DFT results

* LiTlBa2Mg4W2O8(PO4)4 in C2, (0 0 1) face: r²SCAN+rVV10 semilocal electron affinity 6.79 eV, semilocal ionisation energy 9.30 eV
* tantalum platinum carbide (Ta4Pt4C3) in P-3m1, NM calculation: DFT-r2SCAN volume 14 Å³/atom
* Ta3Ru8Al3Sn2 in Pm-3m, (211) surface: r²SCAN+rVV10 surface energy 3.0 J/m2
* Li2Ga2TiGeO8 in R3: DFT-r2SCAN volume 13 Å³/atom
* barium platinum selenide (Ba5PtSe4) in I4/m: r²SCAN+rVV10 calculated band gap 2.6 eV
* Ti3CO3 in P2_1/m: DFT-r2SCAN volume 11 Å³/atom
* cobalt scandium aluminum oxide (Co2ScAl3O8) in R-3m: r²SCAN+U volume 10 Å³/atom
* iron gold silicide (Fe6Au2Si) in I4/mmm: DFT-r2SCAN volume 13 Å³/atom
* TlAg15Mg8Ge8Se32 in P-4: DFT-HSE06 calculated band gap 1.0 eV
* PbAu8In7Se16 in P-4: DFT-r2SCAN bulk modulus 22 GPa
* CaPt2In7 in I4/mmm, (103) surface: DFT-r2SCAN surface energy 0.8 J/m2
* BiGaO3 in I4/m: DFT-HSE06 calculated band gap 3.1 eV
* Ba4Se3 in R-3m: r²SCAN+rVV10 mean surface energy of the equilibrium shape 0.40 J/m², flatness of the equilibrium shape 1.19, elongation of the equilibrium shape 1, formation energy of a 5 nm particle -1.871 eV per atom
* La3GeC in Pnma, (1 0 3) face: DFT-r2SCAN surface energy 0.8 J/m2
* TiSi3C4 in R3m, (11-20) surface: DFT-r2SCAN surface energy 2.7 J/m2
* cobalt monoxide (CoO) in R-3m: DFT-r2SCAN (remark: the magnetic order is undecided) largest atomic moment 1.93 μB, magnetisation 0.60 T, size of the spin polarisation at Fermi level 100 % [observed: CoO (NaCl type, Fm-3m): ordered moment 3.8 μB (for Co, extrapolated to 0 K)]
* intermetallic Fe5Al8 in R-3m: DFT-r2SCAN largest atomic moment 2.01 μB, magnetisation 0.00 T, size of the spin polarisation at Fermi level 0.00 %, lead of parallel spins over the best other order -90 meV per magnetic atom
* niobium tungsten oxide (Nb20WO53) in P4/m: DFT-r2SCAN (remark: with most of the surface rearranged) mean surface energy of the equilibrium shape 0.46 J/m², share of the equilibrium shape on its main form of face 69 %, flatness of the equilibrium shape 1, elongation of the equilibrium shape 1.24, sphericity of the equilibrium shape 0.83, formation energy of a 5 nm particle -2.707 eV per atom
* TlSr2MnMoReO12 in C2/c: DFT-r2SCAN shear modulus 21 GPa, Young's modulus 55 GPa
* RaBa3O4 in Pm-3m: DFT-HSE06 calculated band gap 3.1 eV
* intermetallic TiV2Mn2Co in P-3m1: DFT-r2SCAN shear modulus 102 GPa, Young's modulus 248 GPa
* β-barium tetraborate: DFT-r2SCAN shear modulus 127 GPa, Young's modulus 307 GPa
* intermetallic SrCo2Al9 in P6/mmm, (21-31) face, NM calculation: DFT-r2SCAN surface energy 1.5 J/m2
* Ni2GaO4 in Fd-3m: DFT-r2SCAN shear modulus 53 GPa, Young's modulus 148 GPa